## Cs3SnPb2I9 (P-3m1)
PBEsol results
remark: doubtful: the cell and its end members may not have kept one structure
energy of mixing ΔE_mix (reference states: CsSnI3 and CsPbI3, both in space group Pm-3m): 0.882 meV atom⁻¹